Computed values

O vacancy near the interface of amorphous Al<sub>2</sub>O<sub>3</sub> on cubic bixbyite In<sub>2</sub>O<sub>3</sub>(001), 4.7 Å into the bixbyite In2O3 from interface 1, at a site bonded to 4 In
functional: TASK
remark: one site in one model; the same calculation in HSE06 missed its lab check
transition level above valence band of bixbyite In2O3 (+2/+1): 2.10 eV
transition level above valence band of bixbyite In2O3 (+1/0): 2.22 eV